First-principles data

transition-state theory on rev-vdW-DF2 on r2SCAN+rVV10 geometries gives one HF molecule in amorphous sp²-bonded BN (remark: not checked against measurements; the glass is a bond-switching model; may hold only below about 10^2 Pa; for the intact gas, which may also react with the glass; may be too low, as a cell with no path isn't counted; uncertain by an order of magnitude or more; a real film may be far more permeable; in some cells the gas reacts beyond the saddle) a log10 of the permeability in mol/(m s Pa) (dilute gas, 25 °C, median over 2 cells) of -36.7.